Calculated properties

oxidative addition RhCl3(g) + NH3(g) → RhH(NH2)Cl3(g) / PBE0-D3(BJ) on a saddle from the learned potential OrbMol-v2 (remark: not checked against measurements; DFT didn't confirm this saddle; a ground state's spin is unsure) / transition-state electronic energy relative to the separated reactants (singlet path) 108.4 kJ/mol
(001) TiO2/SiO2 SL (anatase), alternating 1 and 1 cation layers, stress-free, space group I-4m2 / r2SCAN+rVV10 (remark: not checked against measurements) / effective coordination number of Ti 5.8 / largest displacement of Ti from its ideal site 0.00 Å / largest displacement of O from its ideal site 0.18 Å
amorphous In-Ga-Zn oxide (In:Ga:Zn = 2:2:1), H atom (of a hydroxyl; nearest O at 0.978 and 2.04 Å; its O has Ga at 1.87 Å (which has 4 O), In at 2.21 Å (5 O)) at interstitial H (charge -1; as a hydroxyl; nearest metals Ga at 2.5 Å, In at 2.7 Å, Ga at 3.2 Å, In at 3.2 Å and Ga at 3.5 Å) / HSE06 on r2SCAN geometries (remark: such values missed their lab check, which had only other elements; a learned potential made the glass; it may ionize in a larger cell; metals trap two of the electrons, and in HSE06 such forms are almost never as stable as charge +1; includes a lasting rearrangement of the glass) / quadrupole coupling C_Q of ²H 0.261 MHz / field-gradient asymmetry η 0.05
bare Rh(111), surface Rh atom (bonded to 9 Rh, and to 2 C of the adsorbate; 0.2 Å above the adsorbate-free surface's top heavy atom) beside intact adsorbed C2H4, coverage 1.01 per nm² / PBEsol ΔSCF on r2SCAN+rVV10 geometries / core-level Rh 3d5/2 binding energy (from the Fermi level, calibrated to one measured line) 307.20 eV / core-level Rh 3d5/2 binding-energy shift (relative to the substrate's own line) -0.01 eV